DFT results

optB88-vdW//rev-vdW-DF2 run on SiH2I2 adsorbed on Ni/Si-terminated NiSi(111) precovered with 1.9 (EtCp) per nm², 1.54 nm² cell (remark: the same calculation in rev-vdW-DF2 missed its lab check on clean surfaces) finished: adsorption energy (negative values indicate binding) = -0.93 eV
ωB97M-V//r2SCAN+rVV10 run on GaMe3 adsorbed on AlN(10-10), with one NH2 on each top Al and one H on each top N, coverage 1.08 per nm², intact (remark: not checked against measurements) finished: E_ads (negative for stable adsorption) = -1.06 eV
RPBE//rev-vdW-DF2 run on AlI3 adsorbed on Al-terminated θ-CuAl2(001) precovered with 6.8 I per nm², 1.46 nm² cell (remark: the same calculation in rev-vdW-DF2 missed its lab check on clean surfaces; the surface itself rearranges) finished: adsorption energy (negative values indicate binding) = 0.28 eV
rev-vdW-DF2 run on HNMe2 adsorbed on TiN(111), with a full layer of F in the places of the next N, coverage 1.08 per nm², intact (remark: not checked against measurements; an idealized termination) finished: E_ads (negative for stable adsorption) = -0.28 eV
rev-vdW-DF2//r2SCAN+rVV10 run on SiMe2(NMe2)2 adsorbed on hydroxylated monoclinic HfO2(001), with 7.6 bridging OH per nm², coverage 0.95 per nm², intact (remark: not checked against measurements) finished: E_ads (negative for stable adsorption) = -0.91 eV
r2SCAN+rVV10 run on CO2 on fluorinated rutile SnO2(110) (4.7 terminal F and 4.7 bridging F per nm²), coverage 0.78 per nm², intact (remark: not checked against measurements; depends on the slab's thickness) finished: E_ads (negative for stable adsorption) = -0.34 eV
vdW-DF2 run on H2 adsorbed on the clean Cu(100) surface, coverage 0.99 per nm², intact (remark: the same calculation in r2SCAN+rVV10 missed its lab check) finished: E_ads (negative for stable adsorption) = -0.05 eV
rev-vdW-DF2//r2SCAN+rVV10 run on HNMe2 adsorbed on α-cristobalite SiO2(101) with 4.9 Cl per nm², coverage 0.61 per nm², intact (remark: not checked against measurements) finished: E_ads (negative for stable adsorption) = -0.29 eV